compound & system & functional & remark & core-level C 1s binding-energy shift (relative to C bonded to 3 H and C in gaseous W(NtBu)2(NMe2)2) [eV] \\
\hline
amorphous SiO2 with 4.1 OH per nm² & C atom (in C8H18N2W; bonded to 3 H and C; one of 6 alike) of the adsorbed product of the step O-H* + O-W(NtBu)2(NMe2)* → (O)2W(NtBu)2* + HNMe2 (earlier: W(NtBu)2(NMe2)2 binds at O-H and loses NMe2 as HNMe2), coverage 0.69 per nm² & HSE06 ΔSCF on r2SCAN+rVV10 geometries & not checked against measurements; one small patch, and a learned potential made the glass; the surface is metastable, as it has a lower form; the product may have lower forms & -0.05 \\